We ran r2SCAN on Sc on Al's site next to a vacancy of Al in wurtzite AlN (P63mc) (net spin 1 μB at charge -2 and 0 μB at charge -3, in a metastable form at charge -2) (remark: such values missed their lab check) and found that its 0 K emission peak width (FWHM) for capture of a CBM electron by the -2 charge state is 0.51 eV and its emission bandwidth at 0 K for hole capture by a center of charge -3 is 0.40 eV.
When an isolated slab of 6 cation layers cleaved from bulk Fm-3m fluorite CeO₂ parallel to (100) (double-sided HF adsorption, 3 per side per 29 Å² cell) is calculated with r2SCAN+rVV10 (remark: not checked against measurements), the cation layer 1–2 spacing change vs. bulk (layer 1 at surface, avg. of both sides) is 0.5 %, the cation layer 2–3 spacing change vs. bulk (layer 1 at surface, avg. of both sides) is 0.1 % and the cation layer 3–4 spacing change vs. bulk (layer 1 at surface, avg. of both sides) is 0.0 %.
When zinc substituting for aluminum near the interface of amorphous Al₂O₃ on amorphous In₃GaZn₂O₈ (z = 5.2 Å into a-Al₂O₃ (z = 0 at interface 1), bonding neighbors: 5 O) is calculated with HSE06 (remark: one site in one model; the glass itself may hold the carrier; this method missed its lab check; includes rebonding), the ε_vert(0→-1) − E_VBM(a-In₃GaZn₂O₈) is 2.22 eV, the ionic relaxation energy in charge state -1 after a vertical transition from charge state 0 is 1.45 eV and the configuration coordinate displacement ΔQ for the 0/-1 transition is 5.4 amu^½ Å.
When a Si–N defect pair (Si_{Hf}–Nᵢ) in monoclinic HfO₂ (charge +2, spin 1/2, about C1 symmetry, nucleus: O with 1 N at 1.30 Å and 2 Hf at 2.18 to 2.41 Å, 1.3 Å from the atom with the most spin) is calculated with DD-PBE0 on HSE06 geometries, the Fermi contact hyperfine coupling a_iso of ¹⁷O is -20.4 MHz, the A_dip(¹⁷O) (A∥ = A_iso + 2A_dip) is -37.3 MHz, the e²qQ/h for ¹⁷O is -12.5 MHz and the Voronoi spin population of the atom is 0.205 electrons.
We ran rev-vdW-DF2 on an ordered monolayer of the thiol C6HF5S (R-SH → RS* + H*, R = pentafluorophenyl, H* on a surface anion) on bare (001)-oriented monoclinic WO₃ surface (grafting density 1.84 molecules/nm², 1 per simulation cell) (remark: this kind of calculation missed its lab check; such tilts were far too large; protons moved, so the layer isn't quite the equation's product) and found that its inclination of the molecular tails to the surface normal is 57 °.
When an In atom (bonded to 6 O; 3.49 Å from the defect) at an O vacancy holding one H (charge -1; as H on metal; the missing O was bonded to 2 In, 1 Ga and 1 Zn; nearest metals In at 1.8 Å, Zn at 1.9 Å, Ga at 2.3 Å, In at 2.6 Å and Zn at 3.0 Å) in amorphous-phase InGaZnO₄ is calculated with HSE06 on r2SCAN geometries (remark: such values missed their lab check, which had only other elements; a learned potential made the glass; it may ionize in a larger cell; metals trap two of the electrons, and in HSE06 such forms are almost never as stable as charge +1), the ¹¹⁵In C_Q is -250 MHz.
When Ba/Hf co-doped SrTiO₃ perovskite (1 Ba replacing Sr and 1 Hf replacing Ti per 8 f.u.) (one quasi-random cell, stress-free, space group R3, pseudocubic axes a ≤ b ≤ c, single domain at 0 K and fixed strain) is calculated with LDA (remark: the same calculation in r2SCAN+rVV10 missed its lab check; the cell is polar, so this may be a frozen ferroelectric's response; omits the quantum motion that keeps real SrTiO3 non-polar), the average static dielectric constant is 116, the static κ along the a axis is 116, the static relative permittivity along the b axis is 116 and the zero-frequency relative permittivity for E ∥ c is 116.
We ran HSE06 on r2SCAN geometries on an In atom (bonded to 6 O; 3.98 Å from the defect) at an O vacancy holding one H (charge -1; as H on metal; the missing O was bonded to 5 Zn; nearest metals Zn at 1.8 Å, Zn at 1.9 Å, Zn at 2.1 Å, Zn at 2.2 Å and Zn at 2.3 Å) in amorphous In-Zn-O with In:Zn = 1:2 (remark: such values missed their lab check, which had only other elements; a learned potential made the glass; it may ionize in a larger cell; metals trap two of the electrons, and in HSE06 such forms are almost never as stable as charge +1) and found that its ¹¹⁵In C_Q is 188 MHz.
When a Sn atom (in C6H18N3Sn; bonded to 3 N, and to 2 O of the surface) of the adsorbed product of the step Sn(NMe2)4 → Sn(NMe2)3* + NMe2* on bare wurtzite ZnO(10-10) (coverage 0.75 per nm²) is calculated with HSE06 ΔSCF on r2SCAN+rVV10 geometries (remark: its lab check passed, but had no case like this; its calibration, in a metal, may not carry over; the product may have lower forms), the Sn 3d5/2 binding energy (referenced to the vacuum level of the adsorbate-free surface, calibrated to one measured line) is 492.32 eV.
We ran r2SCAN on Ni migration by the vacancy mechanism in RhSi (Pnma) (on Rh's site, paired with a vacancy of Rh, axes b < a < c) and found that its Bader atomic charge of nickel in the transition-state configuration is -0.26 e, its magnetic moment of Ni at the transition state is 0 μB, its relaxation volume ΔV_rel at the transition state is -2.5 Å3, its nearest nickel-silicon distance at the transition state is 2.12 Å and its nearest nickel-rhodium distance at the transition state is 2.52 Å.
When interstitial N in B-Nb2O5 (C2/c) (in the growth that favours it most, with chemical potentials relative to the elements of -1.03 eV for N) is calculated with r2SCAN with HSE06 band edges (remark: a lower state may be missing; the guest may have taken a host atom's site; an unsure finite-size correction; not checked against measurements), the defect formation energy ΔH_D,q (q = +5, E_F = E_V) is -6.01 eV.
We ran ωB97M-V//ωB97X-D3(BJ) on the gas-phase dissociative ionization e⁻ + Y(NH2)(OiPr)2 → Y(OiPr)2⁺ + NH2 + 2 e⁻ (remark: not checked against measurements) and found that its thermodynamic threshold energy at 0 K is 9.39 eV.
When the reaction Zr(cyclo[C(CH2)CHCHCHCH])(CH3O)(MeCp)(CH3)* → Zr(CH3O)(MeCp)(CH3)* + cyclo[C(CH2)CHCHCHCH]* on Al-terminated D023-ZrAl3(110) is calculated with rev-vdW-DF2 (remark: the saddle is mainly another motion than the bond's breaking), the length of the breaking Zr-C bond in the transition state is 2.45 Å, the modulus of the imaginary harmonic frequency of the transition structure on a rigid slab is 58 1/cm, the q_ads(TS), net Bader charge is -1.54 e and the zero-point vibrational energy correction to the forward reaction barrier is -0.05 eV.
We ran ωB97M-V//ωB97X-D3(BJ) on the gas-phase dissociation MnCp(CO)(NCMe) → MnCp(NCMe) + CO (NCMe: acetonitrile) (remark: not checked against measurements; a ground state's spin is unsure) and found that its BDE at 0 K is 0.16 eV.
We ran r2SCAN+rVV10 on a top Cu atom (originally bonded to 4 Cl) carrying 1 SCH3 (the surface has 1 Cl fewer) on (001)-oriented CuCl₂ surface (periodic surface cell, 1.67 nm² in area) (remark: a lower magnetic state may exist) and found that its Bader net atomic charge (NAC) of Cu is 1.00 e, its total Bader charge on the ligands is -0.18 e, its outward atomic displacement of Cu is 0.04 Å, its minimum Cu-surface bond length is 2.29 Å and its number of bonds still linking the Cu atom to the surface is 4.
When the substitutionally Au-doped Σ5 (210)[001] symmetric tilt GB in fcc Cu (0 K tensile test normal to the GB at fixed cross section, one Au solute per 0.14 nm² of GB, bicrystal model with 30 sites, 3.6 Å smallest width and 12 Å GB spacing, elongation relative to the clean bicrystal, tension positive) is calculated with r2SCAN (remark: not fully relaxed), the stress along the loading direction at 21.75% strain is 12.7 GPa, the stress along the loading direction at 22.5% strain is 13.1 GPa, the stress along the loading direction at 24% strain is 13.5 GPa and the stress along the loading direction at 27% strain is 13.5 GPa.